gas-phase reaction MoO2Br → MoOBr + O | a collision-limit estimate on CCSD(T)//PBE0-D3(BJ) with Lindemann falloff (remark: not checked against measurements) | log10 of the upper-bound rate coefficient in s⁻¹ (300 °C, 100 Pa N₂ buffer gas): -40.8
gas-phase reaction TiF4 → TiF3 + F | a collision-limit estimate on PBE0-D3(BJ) with Lindemann falloff (remark: not checked against measurements) | log10 of the upper-bound rate coefficient in s⁻¹ (300 °C, 100 Pa N₂ buffer gas): -32.3
gas-phase reaction BH2OCH(CH2N(CH3)2)(CH3) → BH2OCH(CH2NCH3)(CH3) + CH3 | a collision-limit estimate on PBE0-D3(BJ) with Lindemann falloff (remark: not checked against measurements) | log10 of the upper-bound rate coefficient in s⁻¹ (300 °C, 100 Pa N₂ buffer gas): -5.1
gas-phase reaction HfBr3 → HfBr2 + Br | a collision-limit estimate on r2SCAN-D4//PBE0-D3(BJ) with Lindemann falloff (remark: not checked against measurements) | log10 of the upper-bound rate coefficient in s⁻¹ (300 °C, 100 Pa N₂ buffer gas): -27.1
gas-phase reaction SiHBr3 → SiBr3 + H | a collision-limit estimate on r2SCAN-D4//PBE0-D3(BJ) with Lindemann falloff (remark: not checked against measurements) | log10 of the upper-bound rate coefficient in s⁻¹ (300 °C, 100 Pa N₂ buffer gas): -16.0
the gas-phase reaction NbBr3 → NbBr2 + Br | a collision-limit estimate on ωB97M-V//PBE0-D3(BJ) with Lindemann falloff (remark: not checked against measurements) | log10 of the upper-bound rate coefficient in s⁻¹ (300 °C, 100 Pa N₂ buffer gas): -17.8
the gas-phase reaction Ru3(CO)12 → Ru3(CO)11 + CO | a collision-limit estimate on ωB97M-V//PBE0-D3(BJ) with Lindemann falloff (remark: not checked against measurements) | log10 of the upper-bound rate coefficient in s⁻¹ (300 °C, 100 Pa N₂ buffer gas): 1.8
the gas-phase reaction Al(N(CH3)2)2(acac) → Al(N(CH3)2)(acac) + N(CH3)2, acac: acetylacetonate | a collision-limit estimate on CCSD(T)//PBE0-D3(BJ) with Lindemann falloff (remark: not checked against measurements) | log10 of the upper-bound rate coefficient in s⁻¹ (300 °C, 100 Pa N₂ buffer gas): -13.2
the gas-phase reaction CH3C(CH2)NC(CH3)NC(CH3)CH3 → CH3C(CH2)NCNC(CH3)CH3 + CH3 | a collision-limit estimate on r2SCAN-D4//PBE0-D3(BJ) with Lindemann falloff (remark: not checked against measurements) | log10 of the upper-bound rate coefficient in s⁻¹ (300 °C, 100 Pa N₂ buffer gas): -7.1
the gas-phase reaction MoOI3 → MoI3 + O | a collision-limit estimate on ωB97M(2)//PBE0-D3(BJ) with Lindemann falloff (remark: not checked against measurements) | log10 of the upper-bound rate coefficient in s⁻¹ (300 °C, 100 Pa N₂ buffer gas): -40.5
gas-phase reaction CH3F → CH2F + H | a collision-limit estimate on CCSD(T)//PBE0-D3(BJ) with Lindemann falloff (remark: not checked against measurements) | log10 of the upper-bound rate coefficient in s⁻¹ (300 °C, 100 Pa N₂ buffer gas): -25.1
gas-phase reaction SiI3CH2CHCH2 → SiI2CH2CHCH2 + I | a collision-limit estimate on ωB97M(2)//PBE0-D3(BJ) with Lindemann falloff (remark: not checked against measurements) | log10 of the upper-bound rate coefficient in s⁻¹ (300 °C, 100 Pa N₂ buffer gas): -10.1
gas-phase reaction BH2OC(CH3)(CHC(CH3)(O)) → BHOC(CH3)(CHC(CH3)(O)) + H | a collision-limit estimate on CCSD(T)//PBE0-D3(BJ) with Lindemann falloff (remark: not checked against measurements) | log10 of the upper-bound rate coefficient in s⁻¹ (300 °C, 100 Pa N₂ buffer gas): -5.6
gas-phase reaction Ru(CH3)Cp(CO)2 → Ru(CH3)Cp(CO) + CO | a collision-limit estimate on ωB97M(2)//PBE0-D3(BJ) with Lindemann falloff (remark: not checked against measurements) | log10 of the upper-bound rate coefficient in s⁻¹ (300 °C, 100 Pa N₂ buffer gas): -0.7
gas-phase reaction (CH3)3CNH2 → CH3C(CH3)CH3 + NH2 | a collision-limit estimate on PBE0-D3(BJ) with Lindemann falloff (remark: not checked against measurements) | log10 of the upper-bound rate coefficient in s⁻¹ (300 °C, 100 Pa N₂ buffer gas): -11.2
the gas-phase reaction Al(iPr-amd)(CH3)2 → Al(CH3)2 + iPr-amd, iPr-amd: N,N'-diisopropylacetamidinate | a collision-limit estimate on ωB97M-V//PBE0-D3(BJ) with Lindemann falloff (remark: not checked against measurements) | log10 of the upper-bound rate coefficient in s⁻¹ (300 °C, 100 Pa N₂ buffer gas): -26.8
the gas-phase reaction Ir(MeCp)(chd) → Ir(chd) + MeCp, chd: 1,3-cyclohexadiene | a collision-limit estimate on ωB97M-V//PBE0-D3(BJ) with Lindemann falloff (remark: not checked against measurements) | log10 of the upper-bound rate coefficient in s⁻¹ (300 °C, 100 Pa N₂ buffer gas): -26.9
gas-phase reaction Ir(EtCp)(cod) → Ir(EtCp) + cod, cod: 1,5-cyclooctadiene | a collision-limit estimate on r2SCAN-D4//PBE0-D3(BJ) with Lindemann falloff (remark: not checked against measurements; the products need a change of spin) | log10 of the upper-bound rate coefficient in s⁻¹ (300 °C, 100 Pa N₂ buffer gas): -22.5
gas-phase reaction Pt(CH3)2(cod) → Pt(CH3)2 + cod, cod: 1,5-cyclooctadiene | a collision-limit estimate on CCSD(T)//PBE0-D3(BJ) with Lindemann falloff (remark: not checked against measurements) | log10 of the upper-bound rate coefficient in s⁻¹ (300 °C, 100 Pa N₂ buffer gas): -0.9
gas-phase reaction CHCF → CCF + H | a collision-limit estimate on ωB97M-V//PBE0-D3(BJ) with Lindemann falloff (remark: not checked against measurements) | log10 of the upper-bound rate coefficient in s⁻¹ (300 °C, 100 Pa N₂ buffer gas): -36.7
gas-phase reaction SiH3OCH(CH3)2 → SiH3OCHCH3 + CH3 | a collision-limit estimate on PBE0-D3(BJ) with Lindemann falloff (remark: not checked against measurements) | log10 of the upper-bound rate coefficient in s⁻¹ (300 °C, 100 Pa N₂ buffer gas): -12.6
the gas-phase reaction Si(CH3)3(N(CH3)2) → Si(CH3)3(N(CH2)(CH3)) + H | a collision-limit estimate on ωB97M-V//PBE0-D3(BJ) with Lindemann falloff (remark: not checked against measurements) | log10 of the upper-bound rate coefficient in s⁻¹ (300 °C, 100 Pa N₂ buffer gas): -16.8
gas-phase reaction Al(CH3)I2 → Al(CH3)I + I | a collision-limit estimate on ωB97M-V//PBE0-D3(BJ) with Lindemann falloff (remark: not checked against measurements) | log10 of the upper-bound rate coefficient in s⁻¹ (300 °C, 100 Pa N₂ buffer gas): -13.7
gas-phase reaction Al(N(CH3)2)2(EtCp) → Al(cyclo[C(CHCH3)CHCHCHCH])(N(CH3)2) + HN(CH3)2 | transition-state theory on ωB97M-V//PBE0-D3(BJ) with Lindemann falloff (remark: this method missed its lab check on main-group rates; the saddle lies below the separated products) | log10 of the upper-bound rate coefficient in s⁻¹ (300 °C, 100 Pa N₂ buffer gas): -2.2